r2SCAN+rVV10 run on IrAg2F8 [C2/m, monoclinic] finished: second-order elastic constant C46 = -0.3 GPa